Calculated properties

formula	symmetry	functional	theoretical energy by which the lowest direct gap exceeds the band gap with the DD-RSH-CAM functional [eV]
AlS	Imm2	DD-RSH-CAM	0.82
AgCu2AlGeS5	Cc	DD-RSH-CAM with spin-orbit coupling	0.00
MgCd2GeTe2Se2	R3m	DD-RSH-CAM with spin-orbit coupling	0.00
LiVO3	C2/c	DD-RSH-CAM	0.05
Be3TeSe2	Cmc21	DD-RSH-CAM with spin-orbit coupling	0.00
WSi2N4	P6_3/mmc	DD-RSH-CAM with spin-orbit coupling	0.09
In2Se3	P6_3mc	DD-RSH-CAM with spin-orbit coupling	0.37
RbAsCl6	F-43m	DD-RSH-CAM with spin-orbit coupling	0.00